DFT results

Within DFT (r2SCAN), a La₃O₁₀Os₂(1 1 0) slab [C2/m, no. 12] (O-terminated, with O and La beneath and, on the other side, La-terminated, with O and O beneath) is found to have a surface energy averaged over both terminations of 1.22 J m-2 and an average of the principal surface stresses (mean of both faces, tension positive) of 0.0 N/m.
A Mg substitutional on Bi in BiIO₄ [Pca2₁, no. 29] was studied in r2SCAN+rVV10 with HSE06 band edges, where its ε(+3/+2) − Ev equals 0.09 eV and its Ec − ε(+3/+2) equals 3.45 eV.
A substitutional Te atom adjacent to F in an interstitial position in diamond cubic Si was studied in hybrid DFT (HSE06), where its Eb (Fermi energy at the valence band edge, positive = bound) equals -0.11 eV, its Eb (Fermi energy at mid-gap, positive = bound) equals 1.04 eV, its Eb (Fermi energy at the conduction band edge, positive = bound) equals 0.98 eV and its Eb (neutral defects, positive = bound) equals 1.66 eV.
Pb on Bi's site in Bi(HSeO3)(SeO3) [Cc] was studied in r2SCAN+rVV10 with HSE06 band edges, where its number of unpaired electrons (q = +1) equals 0.00, its number of unpaired electrons (q = 0) equals 1 and its number of unpaired electrons (q = -1) equals 0.00.
Within DFT (r2SCAN), a Cr₆DyGe₆(1 0 0) slab [Amm2, no. 38] (terminated by half a layer of DyGe₂, with 3 Cr beneath) is found to have a surface energy of 1.56 J m-2.
Within DFT (r2SCAN), an AlO₃Rh(0001) slab [P6₃/mmc, no. 194] (terminated by half a layer of AlO, with O beneath, from the bulk band edges) is found to have a VBM depth below vacuum of 6.05 eV.
a HfO₈W₂(0001) slab [P-3m1, no. 164] (O-terminated, with W beneath, from the bulk band edges) was studied in hybrid DFT (HSE06), where its electron affinity χ equals 4.90 eV.
An As substitutional on Se in In₂Se₄Te [I4/m, no. 87] was studied in r2SCAN+rVV10 with HSE06 band edges, where its number of unpaired electrons (q = +1) equals 0.00, its number of unpaired electrons (q = 0) equals 1 and its number of unpaired electrons (q = -1) equals 0.00.
H in an interstitial position in BaMgTe₂ [Pnma, no. 62] (in the growth that favours it most) was studied in r2SCAN+rVV10 with HSE06 band edges, where its E_form (EF at midgap) equals 1.47 eV.
Li vacancy in LiAsF6 [R-3] was studied in hybrid DFT (HSE06) (remark: further charges may be stable), where its ε(+1/-1) − Ev equals 1.46 eV and its Ec − ε(+1/-1) equals 6.91 eV.
A random alloy of Mo0.476Nb1.524C [P-31m] was studied in DFT (r2SCAN), where its V/N equals 13.6 Å³/atom.
A F substitutional on S in AgGaGeS₄ [I-4, no. 82] (in the growth that favours it most) was studied in r2SCAN with HSE06 band edges, where its E_form (EF at midgap) equals 1.34 eV.
Ba on Hf's site in Ba2Hf3O8 [C2/m] (site 4h at 0 0.26 0.5) was studied in r2SCAN with HSE06 band edges, where its emission bandwidth at room temperature for electron capture by a center of charge -1 equals 0.69 eV.
The N vacancy in BeGeN₂ [Pna2₁, no. 33] (site 4a at 0.07 0.12 0.37) was studied in r2SCAN with HSE06 band edges (remark: further charges may be stable), where its ε(+1/0) − Ev equals 3.14 eV, its donor ionization energy (+1/0) equals 1.89 eV, its acceptor ionization energy (0/-1) equals 3.84 eV and its Ec − ε(0/-1) equals 1.19 eV.
Within r2SCAN+rVV10 with HSE06 band edges, the Cd vacancy in CdCsErTe₃ [Cmcm, no. 63] (in the growth that favours it most) is found to have an E_form (EF at midgap) of 0.17 eV.
an Al₆Fe₆Ti(0 1 1) slab [Immm, no. 71] (terminated by half a layer of Fe, with 2 Al beneath) was studied in DFT (r2SCAN), where its mean tensile surface stress (τ11 + τ22)/2 equals 1.4 N/m.
Within hybrid DFT (HSE06), an AuK₃Sn₄(1 0 0) slab [Pmmn, no. 59] (Sn-terminated, with K₃AuSn₂ beneath, from the bulk band edges) is found to have an electron affinity χ of 3.08 eV.
Within DFT (r2SCAN), a dilute Ge solute in L10 FePd (remark: it replaces Fe; with a chemical potential of -0.02 eV for the replaced atom) is found to have a ΔH_sol (elemental solute reference) of -0.60 eV.
a B-O₅V₂(1 0 0) slab [C2/c, no. 15] (O-terminated, with V beneath, from the bulk band edges) was studied in hybrid DFT (HSE06), where its VBM depth below vacuum equals 9.72 eV.
CoMnTe₂ [P-4m2, no. 115] was studied in r2SCAN+rVV10, where its layer-to-layer distance in the crystal equals 6.28 Å and its d_min (interlayer, atom to atom) equals 3.98 Å.
an In₃Te₄(10-14) slab [R-3m, no. 166] (terminated by half a layer of In, with Te beneath) was studied in r2SCAN+rVV10, where its surface energy equals 0.44 J m-2.
Within hybrid DFT (HSE06), a SZr(1 0 1) slab [I4₁md, no. 109] (S-terminated, with Zr beneath, from the bulk band edges) is found to have a VBM depth below vacuum of 4.02 eV.
an Al₂FeIr₂NiZr₂(0 0 1) slab [P-4m2, no. 115] (NiIr-terminated, with ZrAl beneath and, on the other side, ZrAl-terminated, with FeIr beneath) was studied in DFT (r2SCAN), where its surface energy averaged over both terminations equals 2.42 J m-2 and its average of the principal surface stresses (mean of both faces, tension positive) equals 3.0 N/m.
Within DFT (r2SCAN), the (001) surface of Cu10Hg3Zn2Sn5S20 [C2] (ending in half a plane of Hg over S, Cu, S, Sn, S, Cu, S, Hg, S, Cu, S, Sn and S) is found to have a surface energy averaged over both terminations of 0.44 J m-2 and an average of the principal surface stresses (mean of both faces, tension positive) of -0.1 N/m.